First-principles data

Compound, Space group, Method, Remark, Directionally averaged hole effective mass (harmonic mean) [m₀]
AuLuCl4, C2/m, PBE+D3(BJ), doubtful, 1.802